compound & system & functional & remark & result \\
\hline
F dopant at the O site of amorphous Ga-Zn-O with cation ratio Ga:Zn = 1:2 & threefold O site in the pristine host, with Ga at 1.82 Å and Zn at 1.92 and 1.99 Å & HSE06 & a learned potential made the glass; not checked against measurements; one site in one model; includes a lasting rearrangement of the glass & transition level (+1/-1) below E_c -0.62 eV \\
Hf(NMe2)4 adsorbed on fluorinated β-Ga2O3(010), with 2.9 terminal F and 8.7 bridging F per nm² & coverage 0.73 per nm², intact & r²SCAN+rVV10 & the surface is metastable, as it has a lower form; a bond of the surface opens & net atoms-in-molecules (Bader) charge on the adsorbate 0.50 e; VL shift upon adsorption -1.74 eV \\
gaseous ZrCl4 & name: zirconium tetrachloride & ωB97M-V//ωB97X-D3(BJ) & - & Zr 4d contribution to the orbital occupied by the extra electron at the optimized anion geometry 70 %; Cl 3p contribution to the orbital occupied by the extra electron at the optimized anion geometry 14 %; Zr 5s contribution to the orbital occupied by the extra electron at the optimized anion geometry 8 %; excess-electron MO fraction outside the free atoms' occupied AO shells (optimized anion) 8 %; RMS radius of the excess-electron orbital in the relaxed anion 1.6 Å \\
one O2 molecule on free-standing pristine graphene & - & RPBE-D3(0) on r²SCAN+rVV10 geometries & r2SCAN+rVV10 missed its lab check on the few such cases measured; bonds of the sheet break open; one such state, which may not be the lowest & energy relative to the free gas (dissociated and chemisorbed) 0.28 eV \\